First-principles data

YbTiN2 (R-3m) by DFT-r2SCAN -> bulk modulus B 219 GPa
orthorhombic tellurium dioxide (TeO2) (P212121, No. 19) by r2SCAN+rVV10 -> bulk modulus B 46 GPa; vs experiment: TeO2 (tetragonal, P41212): bulk modulus 44.45 GPa (293 K, isothermal, Hill average from single-crystal constants, ultrasonic pulse)
CsGaS2-mC16 by r2SCAN+rVV10 -> bulk modulus B 19 GPa
Mg2V3CN4 (R-3m) by DFT-r2SCAN -> bulk modulus B 247 GPa
monoclinic Si3O4NCl (Cm, No. 8) by DFT-r2SCAN -> bulk modulus B 98 GPa
KSbS2 (C2/c) by r2SCAN+rVV10 -> bulk modulus B 21 GPa
AuInS2 (R-3m) by r2SCAN+rVV10 -> bulk modulus B 72 GPa
hexagonal lanthanum fluoride selenide (LaSeF) (P63/mmc, No. 194) by DFT-r2SCAN -> bulk modulus B 85 GPa